DFT results

rVV10 predicts that a two-dimensional crystal of Hf2 S10 Sn1 Zr2 [C2/m] (1L nanosheet) has an average electron effective mass of 0.47 m₀. AM05 predicts that Cr1 Ni2 Rh1 [P4/mmm] has a total magnetic moment per atom of 0.36 Bohr magnetons per atom. PBEsol predicts that the Rh3 Sc1 Y2 (010) surface [Cmmm] (film 14.1 angstroms in thickness) (remark: doubtful) has a DOS within ~0.2 eV of EF of 0.600 states/eV per atom. r2SCAN predicts that a Eu substitutional on La (EuLa) in Ge1 La2 Mg1 O6 [R-3] (1/6 substitution) has a substitution energy E_sub of 1.90 eV. r2SCAN predicts that a Ge substitutional on Bi (GeBi) in Bi2 S1 Se2 [C2/m] (1/14 substitution) has a unit-cell parameter a of 7.130 Å, a b-axis length of 12.53 Å, a lattice constant c of 4.057 Å, an average distance from the dopant site to its 6 nearest neighbors of 2.712 Å and a volume change per atom of -1.142 %. vdW-DF-cx predicts that the (001) surface of Ca3InGa [Cmcm] (5.3 Å film) has a DOS within ~0.2 eV of EF of 0.560 states/eV per atom. HSE06 predicts that the neutral Fe vacancy (VFe) in Fe1 Ta3 [Pm-3n] (periodic cell with 32 atoms) has a DOS within ~0.4 eV of EF of 0.501 states/eV per atom. PBEsol predicts that Ir1 N2 Sr2 [I4/mmm] has a DOS within ~0.4 eV of EF of 0.560 states/eV per atom. HSE06 predicts that Ba3 Hf2 Mn1 O9 [P-3m1] has a computed max. energy gap near EF of 3.625 eV, a computed E_LUMO − E_HOMO of 3.625 eV and a maximum spin magnetic moment on a single atom of 2.790 Bohr magnetons. HSE06 gives the Ga4 Mg2 Y1 (001) surface [C2/c] (film 8.6 angstroms in thickness) a DOS within ~0.2 eV of EF of 0.453 states/eV per atom. HSE06 predicts that the Ag6 Ca1 Y2 (10-10) surface [P6/mmm] (film 21.0 angstroms in thickness) has a computed E_gap of 0.00 eV. HSE06 gives the Al2 Rh1 Ru1 (110) surface [Fm-3m] (film 4.2 angstroms in thickness) (remark: doubtful) a DOS within ~0.2 eV of EF of 0.464 states/eV per atom.